DFT results

Cs4FeS2I2 (Immm) was studied in r2SCAN+rVV10, where its net magnetization equals 0.00 μB/atom.

Within the Bethe-Salpeter equation (on r2SCAN's bands), A-type La2O3 (gap: HSE06) is found to have a lowest singlet exciton binding energy from the Bethe–Salpeter equation of 0.597 eV, an E(first bright exciton) − E(S_1) of 69 meV, a total oscillator strength of the lowest bright exciton of 0.34 per nm³, an oscillator strength of the first bright exciton along its strongest polarization direction of 1.0 per nm³ and a singlet–triplet exchange splitting of the lowest exciton of 144.2 meV.

Within PBE, U3P3S (R3c) is found to have a calculated density of 10.11 g cm⁻³, a ΔE vs. competing phases of 7 meV/atom, an E_coh of 5.72 eV per atom and a density of states at the Fermi level of 1.58 per eV per atom.

Within r2SCANh, Mg2RuH4 (Cmcm) is found to have a calculated band gap E_g of 1.68 eV.